Computed values

| formula | case | method | remark | segregation energy at the most stable site, relative to the most stable site in bulk Ir (negative = bound) [eV] |
|---|---|---|---|---|
| B at the Σ5 (210)[001] symmetric tilt grain boundary in fcc Ir | 1.21 solute atoms per nm² | RPBE | the same calculation in r2SCAN missed its lab check | -1.69 |